Within r2SCAN meta-GGA, a (0 0 1) slab of Zn$_{2}$SnP$_{2}$Te (I$\bar{4}$m2, tetragonal) is found to have a γ$_{surf}$ of 0.62 J m⁻².
Within r2SCAN meta-GGA, ordered Sc$_{0.5}$Al$_{0.5}$N (Pna2$_{1}$, orthorhombic) is found to have a d$_{h}$ of 14.2 pC/N, a lowest eigenvalue of the piezoelectric strain tensor d$_{3jk}$ (field along polar axis 3) of -19.6 pC/N, a highest piezoelectric charge constant in shear of 51.9 pC/N, a highest piezoelectric coupling k² for thickness-shear vibration of 40.6 % and a clamped-film sensing figure of merit of 18.5 GV/m.
Ta$_{3}$MoTc$_{3}$ (Cmmm, orthorhombic) was studied in r2SCAN meta-GGA, where its net magnetization equals 0.00 μB/atom.
MgOs$_{2}$O$_{6}$ (P4$_{2}$/mnm, tetragonal) (temperature: 300, grain: 50) was studied in Boltzmann equation in r2SCAN, where its mean phonon Γ/ω at 300 K (r2SCAN BTE) equals 0.87 % and its relative coherence contribution to the lattice thermal conductivity at 300 K (BTE, r2SCAN) equals 0.94 %.